First-principles data

With HSE12s+SOC, we obtain for tantalum-site copper in 1T-TaS$_{2}$ (1 out of 9) a N(E) within ~0.4 eV of E$_{F}$ of 0.316 states/eV per atom.
Calculations on selenium-site phosphorus in Cd$_{2}$HgSeTe$_{2}$ (Cmc2$_{1}$) (1 out of 6) with PET-OMat-S (machine-learned potential) yield a substitutional energy of 1.2 eV.
With PBEsol, we obtain for Pd$_{2}$P (Cmc2$_{1}$) a heat of formation of -0.5 eV atom⁻¹.
Calculations on carbon-site phosphorus (site 2 of 2) in Ti$_{5}$C$_{4}$N (R$\bar{3}$m) (1 out of 16) with PBEsol yield a N(E) within ~0.4 eV of E$_{F}$ of 0.261 states/eV per atom.
With PET-OMat-S (machine-learned potential), we obtain for a neutral hydrogen interstitial defect in HfPtGe (P31m) (relative to the pure elements, supercell of 27 atoms) a formation energy of 0.4 eV.
Calculations on TaNb$_{3}$P$_{4}$ (Cm) with PET-OMAD-S (machine-learned potential) yield an arithmetic mean of the Voigt and Reuss shear moduli of 99.97 GPa, an E$_{VRH}$ of 251.2 GPa, a highest phonon frequency at q = 0 for the cell used in the calculation of 416.4 cm⁻¹, an enthalpy of mixing ΔH$_{mix}$ from the Cmcm end members TaP and NbP of -0.515 meV/atom, a Hill-averaged Poisson ratio of 0.257 and an isotropic aggregate V$_{P}$ of 6.135 km s⁻¹.
With r²SCAN, we obtain for calcium-site sodium in Ca$_{3}$InO (Pm$\bar{3}$m) (8.33% Na-doped) (remark: doubtful: the k-mesh, or the interpolation on it, may be too coarse) a doped-site bond distance d$_{avg}$, averaged over the 2 nearest neighbours of 2.710 Å.
Calculations on MgBe3Po4 (P-43m) with PET-MAD-S 1.6 (machine-learned potential) yield an arithmetic mean of the Voigt and Reuss shear moduli of 22.01 GPa, an E$_{VRH}$ of 56.13 GPa, a highest phonon frequency at q = 0 for the cell used in the calculation of 422.6 cm⁻¹, an enthalpy of mixing ΔH$_{mix}$ from the F$\bar{4}$3m end members BePo and MgPo of 57.41 meV/atom, a Hill-averaged Poisson ratio of 0.275 and an isotropic aggregate V$_{P}$ of 3.276 km s⁻¹.